Calculated properties

## Ga8Pd3Sr3 (#71)
DFT-r2SCAN results
imaginary dielectric function ε2 (interband only) at 0.5 eV: 47
imaginary dielectric function ε2 (interband only) at 0.75 eV: 31
imaginary dielectric function ε2 (interband only) at 1 eV: 27
imaginary dielectric function ε2 (interband only) at 1.25 eV: 30
imaginary dielectric function ε2 (interband only) at 1.5 eV: 29
imaginary dielectric function ε2 (interband only) at 2 eV: 23

## IrRhCr (#107)
DFT-r2SCAN results
imaginary dielectric function ε2 (interband only) at 3 eV: 26
imaginary dielectric function ε2 (interband only) at 5 eV: 6.1